DFT results

ordered ZnS0.75Se0.25 (space group P-43m) was studied in r2SCAN, where its volume per atom equals 20.2 Å3/atom.

Within PBEsol, B2 LuZn is found to have a calculated band-gap energy of 0.00 eV.

InAg2Sb (space group P-6m2) was studied in PBEsol, where its density of states within about 0.2 eV of the Fermi energy equals 0.349 states/eV per atom, its Fermi-surface average of v_F equals 9.369 10⁵ m/s, its polarization-averaged intraband plasma energy equals 6.463 eV, its in-plane Drude plasma frequency equals 6.863 eV, its ω_p ∥ c equals 5.577 eV and its orientationally averaged ρλ figure of merit equals 12.48 10⁻¹⁶ Ω m².

Within PBE, TaWNbRu (space group F-43m) is found to have a density of states within about 0.2 eV of the Fermi energy of 0.500 states/eV per atom and a Fermi-surface average of v_F of 3.334 10⁵ m/s.